Computed values

r2SCAN+rVV10 run on hydrogenated amorphous silicon, with 10% H (modelled as H12Si108), one NO molecule (remark: not checked against measurements; a learned potential made the glass; the search can miss sites where the gas takes an electron or reacts; for the intact gas, which may also react with the glass; may be too low, as a cell with no path isn't counted; in some cells the gas reacts beyond the saddle) finished: barrier to permeation (highest point of the easiest path through the glass, relative to the free gas, median from one cell) = 1.20 eV, barrier to permeation with zero-point energy (highest point of the easiest path through the glass, relative to the free gas, median from one cell) = 1.24 eV, barrier to diffusion (highest point of the easiest path through the glass, relative to the lowest site, median from one cell) = 1.33 eV, barrier to diffusion with zero-point energy (highest point of the easiest path through the glass, relative to the lowest site, median from one cell) = 1.33 eV